DFT results

Formula & Space group & Case & Functional & Remark & Surface energy [J m-2] & experimental value \\
\hline
trigonal AlInN$_{4}$Y$_{2}$ & P3m1, no. 156 & (11$\bar{2}$0) surface, 5.4 Å thick layer & DFT-PBEsol & - & 1.2 & - \\
hexagonal Nb$_{3}$Te$_{4}$ & P6$_{3}$/m, no. 176 & (0001) surface, 3.6 Å thick layer & DFT-PBE & - & 0.4 & - \\
rhombohedral AsGa & R$\bar{3}$m, no. 166 & (0001) surface, 20.0 Å thick layer & DFT (r2SCAN) & - & 1.4 & AsGa (zinc-blende, F-43m): surface energy 0.86 J/m² ((110) face) \\
orthorhombic FeNi & Pmma, no. 51 & (001) surface, 12.9 Å thick layer & DFT (r2SCAN) & - & 2.1 & - \\
orthorhombic CoNiSi$_{2}$ & Pmc2$_{1}$, no. 26 & (010) surface, 17.5 Å thick layer & DFT (LDA) & doubtful: it includes the strain energy of another functional's geometry & 3.4 & - \\
MnGaGe & P4/nmm & (001) surface, 5.9 Å film & DFT-PBE & - & 1.0 & - \\
tetragonal AlTh$_{2}$ & I4/mcm, no. 140 & (101) surface, 6.7 Å thick layer & DFT-PBEsol & - & 1.4 & - \\
trigonal BaSi$_{2}$ & - & (11$\bar{2}$0) surface, 12.2 Å thick layer & PET-OMAD-S (machine-learned potential) & - & 0.5 & - \\
rhombohedral CoFeSi$_{4}$ & R$\bar{3}$m, no. 166 & (11$\bar{2}$0) surface, 3.8 Å thick layer & DFT-PBE & doubtful & 1.5 & - \\
beta-N$_{4}$Si$_{3}$ & - & (0001) surface, 5.8 Å thick layer & DFT (r2SCAN) & doubtful: it includes the strain energy of another functional's geometry & 2.9 & N4Si3 (phase not stated): mean surface energy 1.8 J/m² (clean powder) \\
Si4C3Ge & Cm & (010) surface, 8.0 Å film & DFT-PBEsol & - & 1.1 & - \\
trigonal Al$_{2}$Ni & P$\bar{3}$m1, no. 164 & (11$\bar{2}$0) surface, 8.3 Å thick layer & DFT-PBE & - & 1.4 & - \\
monoclinic SeTe & C2, no. 5 & (100) surface, 5.6 Å thick layer & PET-OMAD-S (machine-learned potential) & - & 0.4 & - \\
cubic PdSi & P2$_{1}$3, no. 198 & (001) surface, 9.8 Å thick layer & DFT-PBE & - & 0.6 & - \\
monoclinic AgKO$_{2}$ & P2$_{1}$/c, no. 14 & (010) surface, 5.6 Å thick layer & DFT-PBEsol & - & 0.8 & - \\
CdTe & - & (110) surface, 11.4 Å thick layer & DFT-PBEsol & doubtful: it includes the strain energy of another functional's geometry & 0.3 & - \\
orthorhombic GeMoSi & Pmn2$_{1}$, no. 31 & (100) surface, 10.1 Å thick layer & DFT-PBE & doubtful: it includes the strain energy of another functional's geometry & 2.0 & - \\
tetragonal As$_{2}$BaFe$_{2}$ & - & (101) surface, 3.8 Å thick layer & DFT-PBEsol & doubtful: it includes the strain energy of another functional's geometry & 1.2 & - \\
rhombohedral Ba$_{2}$N & R$\bar{3}$m, no. 166 & (11$\bar{2}$0) surface, 3.9 Å thick layer & DFT (r2SCAN) & doubtful: it includes the strain energy of another functional's geometry & 0.2 & - \\
orthorhombic HfPtSi & Pnma, no. 62 & (010) surface, 7.7 Å thick layer & DFT-PBE & doubtful: it includes the strain energy of another functional's geometry & 2.2 & - \\
TiSnO4 & Cmmm & (100) surface, 10.0 Å film & SCAN & doubtful: it includes the strain energy of another functional's geometry & 1.4 & - \\
B2 CoAl & Pm-3m & (110) surface, 6.0 Å film & DFT-PBE & doubtful: it includes the strain energy of another functional's geometry & 2.2 & - \\
hexagonal Co$_{2}$Fe & P$\bar{6}$m2, no. 187 & (11$\bar{2}$0) surface, 3.7 Å thick layer & DFT (r2SCAN) & doubtful: it includes the strain energy of another functional's geometry & 2.2 & - \\
MgO & Pm-3n & (001) surface, 9.4 Å film & SevenNet-l3i5 (machine-learned potential) & - & 2.1 & MgO (Fm-3m): surface energy 1.2 J/m² ((001) face, extrapolated to 0 K) \\